Simulation summary

HSE06 hybrid DFT run on wurtzite gallium(III) nitride, Mg_Ga-Li_Ga pair (remark: the host may rearrange around Li_Ga–Mg_Ga(0)) finished: association energy (Li_Ga⁰ + Mg_Ga⁰ → (Li_Ga–Mg_Ga)⁰, energy released on pairing) = 0.86 eV
r2SCAN meta-GGA run on Ti₃SiN (Cmcm), Al as a dilute alloying solute (remark: it replaces Si; with a chemical potential of -2.0 eV for the replaced atom) finished: enthalpy of solution from the pure element = -0.85 eV